Computed values

formula	symmetry	system	theory	remark	result
PtRhMo2	P4/mmm	neutral Rh-on-Mo antisite, pure-element reservoirs, 32-atom supercell	HSE06 hybrid DFT	doubtful: it includes the strain energy of another functional's geometry	energy of formation 0.31 eV
OsRu2P12	P1	-	DFT-LDA	-	CBM effective mass 0.47 m_0